crystal & space group & case & functional & remark & result \\
\hline
Ca3Hg2P4 & C2/m & - & LDA & - & calculated band-gap energy 0.0 eV \\
La$_2$Al$_2$SiGeO$_{10}$ & C2 & - & r²SCAN & - & calculated band-gap energy 4.8 eV \\
Co$_2$Ni$_3$Al$_2$ & C2/m & (110) slab, thickness t = 9.8 Å & WC & - & DOS within ~0.2 eV of E$_F$ 0.990 states/eV per atom; spin polarization P close to the Fermi level -44.13 %; maximum local spin moment 1.374 μ_B \\
Ta5Sb4 & I4/m & (001) surface, 7.0 Å film & r²SCAN & - & DOS within ~0.2 eV of E$_F$ 0.748 states/eV per atom \\
MnI$_4$ & P$\bar{1}$ & Fe atom occupying a Mn lattice site, 1 of 6 replaced & r2SCAN+rVV10 & doubtful: the moment doesn't fit the electron count, so bands are partly filled on this k-mesh & total magnetic moment per cell 19.25 μ_B; maximum local spin moment 3.782 μ_B \\
FrYO$_2$ & P6$_3$/mmc & N atom occupying an O lattice site, 1 of 16 replaced & revM06 & doubtful & calculated largest energy gap near the Fermi level 3.783 eV \\
Li2Cu2TiS4 & I-42m & (001) surface, 16.8 Å film & HISS & - & E$_{vac}$ − E$_{VBM}$ 4.8 eV \\
Sc$_4$Co$_3$Ga & P4/mmm & neutral Co vacancy defect (site 1 of 2), 32-site supercell & GGA-PBEsol & doubtful & total magnetic moment per cell 2.908 μ_B; maximum local spin moment 0.570 μ_B \\